1. gas-phase protolysis WH2Cp2 + N2H4 → WH(NH2NH)Cp2 + H2: ωB97M-V//ωB97X-D3(BJ) (remark: this method missed its lab check on activation energies) activation enthalpy at 298 K (from separated reactants, singlet path) 251.4 kJ/mol